Calculated properties

Compound & Symmetry & System & Method & Remark & Result & expt. \\
\hline
Cd3ZnS4 & Cm & -1.2% uniaxial strain along [100] & optB88-vdW & - & m_h* (harmonic average over directions) 0.369 m_e; elastic strain energy 0.515 meV/atom; uniaxial normal stress (compression negative) -0.604 GPa & - \\
In3B3N4P2 & P3m1 & - & rev-vdW-DF2 & - & density of states N(E) averaged over approximately E_F ± 0.4 eV 0.288 states/eV per atom & - \\
LiGaO2 & I41/amd & - & TPSS & - & computed minimum vertical band gap 3.732 eV & LiGaO2 (Pna21): band gap = 5.2 eV \\
Sn2GeTe3 & P-3m1 & +2% biaxial strain in the (0001) plane & DFT-PBEsol & - & mean in-plane normal stress in the tension-positive convention 0.842 GPa & - \\
W2Nb3 & Fmmm & - & PET-OMAD-S (machine-learned potential) & - & bulk elastic modulus 194 GPa & - \\
Th2Zn & I4/mcm & - & DFT-PBEsol & without LO-TO splitting & ω_max(Γ) 159 cm⁻¹ & - \\
Mg3N2O8 & P21/c & +2% uniaxial strain along [001], other dimensions held & DFT-PBE & - & electron band mass 0.50 m_e & - \\
Ti3CoNi4Si4 & Pm & - & PET-OMat-S (machine-learned potential) & without LO-TO splitting & ω_max(Γ) 447 cm⁻¹ & - \\
BaSrRuO4 & I4mm & -4.5% biaxial strain in the (001) plane & DFT-PBE & - & atomic volume 14.0 Å³/atom & - \\
In3GaSb4 & R3m & - & DFT-PBE & doubtful & density of states N(E) averaged over approximately E_F ± 0.2 eV 0.028 states/eV per atom & - \\
KAu5 & P6/mmm & - & SCAN & - & density of states N(E) averaged over approximately E_F ± 0.2 eV 0.207 states/eV per atom & - \\
BiSbTe3 & R3m & - & PET-OMat-S+D3(BJ) (machine-learned potential) & - & formation energy per atom -0.17 eV per atom & - \\
Fe4Ni & Fmmm & - & EAM (force field) & - & G_VRH 54.32 GPa; Hill-averaged Young's modulus 148.1 GPa & - \\
Sb4S3Te3 & Immm & - & DFT-PBE & - & density of states N(E) averaged over approximately E_F ± 0.2 eV 0.603 states/eV per atom & - \\
CsCl-type NiAl & - & on the lattice of RuAl & RPBE & doubtful & average electron speed at the Fermi level 6.449 10⁵ m/s & - \\
chalcopyrite CuAlS2 & I-42d & +2% uniaxial strain along [001], other dimensions held & DFT-PBE & - & elastic strain energy 2.428 meV/atom; uniaxial normal stress (compression negative) 2.180 GPa & - \\